Compound  Space group  Theory  Result
Ca4PdIn3  P4/mmm  DFT (r2SCAN)  interband part of Im ε(ω) at a photon energy of 0.5 eV 18; interband part of Im ε(ω) at a photon energy of 0.75 eV 20; interband part of Im ε(ω) at a photon energy of 1 eV 16; interband part of Im ε(ω) at a photon energy of 1.25 eV 16; interband part of Im ε(ω) at a photon energy of 1.5 eV 17; interband part of Im ε(ω) at a photon energy of 2 eV 8.9
Ta₃Ga₂C  P4₁32  DFT (r2SCAN)  interband part of Im ε(ω) at a photon energy of 3 eV 17; interband part of Im ε(ω) at a photon energy of 5 eV 13
Ag₄AlSn  P4/mmm  DFT (r2SCAN)  interband part of Im ε(ω) at a photon energy of 3 eV 9.2; interband part of Im ε(ω) at a photon energy of 5 eV 3.3
Nb₂Se₂S  P2₁/m  DFT (r2SCAN)  interband part of Im ε(ω) at a photon energy of 0.5 eV 38; interband part of Im ε(ω) at a photon energy of 0.75 eV 23; interband part of Im ε(ω) at a photon energy of 1 eV 15; interband part of Im ε(ω) at a photon energy of 1.25 eV 9.4; interband part of Im ε(ω) at a photon energy of 1.5 eV 7.0; interband part of Im ε(ω) at a photon energy of 2 eV 9.8
YCu₄Au₈  I4/mmm  DFT (r2SCAN)  interband part of Im ε(ω) at a photon energy of 0.5 eV 114; interband part of Im ε(ω) at a photon energy of 0.75 eV 87; interband part of Im ε(ω) at a photon energy of 1 eV 58; interband part of Im ε(ω) at a photon energy of 1.25 eV 31; interband part of Im ε(ω) at a photon energy of 1.5 eV 18; interband part of Im ε(ω) at a photon energy of 2 eV 9.3
TaTe₃  P2₁/m  r²SCAN+rVV10  interband part of Im ε(ω) at a photon energy of 3 eV 10; interband part of Im ε(ω) at a photon energy of 5 eV 11
BaPd₅Al₂  Immm  DFT (r2SCAN)  interband part of Im ε(ω) at a photon energy of 3 eV 12; interband part of Im ε(ω) at a photon energy of 5 eV 4.2
Cu2PdGe  I-4m2  DFT (r2SCAN)  interband part of Im ε(ω) at a photon energy of 0.5 eV 55; interband part of Im ε(ω) at a photon energy of 0.75 eV 47; interband part of Im ε(ω) at a photon energy of 1 eV 23; interband part of Im ε(ω) at a photon energy of 1.25 eV 16; interband part of Im ε(ω) at a photon energy of 1.5 eV 15; interband part of Im ε(ω) at a photon energy of 2 eV 14
SrGa₅  I4/mmm  DFT (r2SCAN)  interband part of Im ε(ω) at a photon energy of 0.5 eV 23; interband part of Im ε(ω) at a photon energy of 0.75 eV 25; interband part of Im ε(ω) at a photon energy of 1 eV 30; interband part of Im ε(ω) at a photon energy of 1.25 eV 37; interband part of Im ε(ω) at a photon energy of 1.5 eV 31; interband part of Im ε(ω) at a photon energy of 2 eV 25
La₂CuAu₄Al₃  P4̄m2  DFT (r2SCAN)  interband part of Im ε(ω) at a photon energy of 3 eV 7.0; interband part of Im ε(ω) at a photon energy of 5 eV 7.5
La₃ScAl₈  R3m  DFT (r2SCAN)  interband part of Im ε(ω) at a photon energy of 3 eV 17; interband part of Im ε(ω) at a photon energy of 5 eV 7.7
Sr₄AlGe₃  Pmm2  DFT (r2SCAN)  interband part of Im ε(ω) at a photon energy of 0.5 eV 7.0; interband part of Im ε(ω) at a photon energy of 0.75 eV 8.2; interband part of Im ε(ω) at a photon energy of 1 eV 8.0; interband part of Im ε(ω) at a photon energy of 1.25 eV 9.4; interband part of Im ε(ω) at a photon energy of 1.5 eV 9.4; interband part of Im ε(ω) at a photon energy of 2 eV 11
Pd5Ag6  C2/m  DFT (r2SCAN)  interband part of Im ε(ω) at a photon energy of 0.5 eV 61; interband part of Im ε(ω) at a photon energy of 0.75 eV 38; interband part of Im ε(ω) at a photon energy of 1 eV 27; interband part of Im ε(ω) at a photon energy of 1.25 eV 22; interband part of Im ε(ω) at a photon energy of 1.5 eV 19; interband part of Im ε(ω) at a photon energy of 2 eV 15
Ba₂Pd₃PtSn₄  P4̄m2  DFT (r2SCAN)  interband part of Im ε(ω) at a photon energy of 0.5 eV 55; interband part of Im ε(ω) at a photon energy of 0.75 eV 54; interband part of Im ε(ω) at a photon energy of 1 eV 33; interband part of Im ε(ω) at a photon energy of 1.25 eV 25; interband part of Im ε(ω) at a photon energy of 1.5 eV 20; interband part of Im ε(ω) at a photon energy of 2 eV 11
Mg₃RuRh₂Ga₃  P6̄2m  DFT (r2SCAN)  interband part of Im ε(ω) at a photon energy of 3 eV 11; interband part of Im ε(ω) at a photon energy of 5 eV 7.2
C15 NbCo₂  -  DFT (r2SCAN)  interband part of Im ε(ω) at a photon energy of 3 eV 29; interband part of Im ε(ω) at a photon energy of 5 eV 9.2